formula & theory & E_form [eV atom⁻¹] & experiment \\
\hline
B1 RbF & r2SCAN meta-GGA & -2.9 & formation enthalpy -557.7 kJ/mol (B1, 298.15 K) \\